First-principles data

orthorhombic strontium gold silicide (SrAuSi) in Pmma | DFT-HSE06 (remark: doubtful) | density of states within about 0.2 eV of the Fermi energy: 0.234 states/eV per atom
triclinic Ca2AsP3N8 in P1 | DFT-r2SCAN | maximum zone-centre vibrational frequency of the computational cell: 1206 cm-1 | mixing energy relative to CaP2N4 and CaAs2N4 in the Cc structure: 9.609 meV atom⁻¹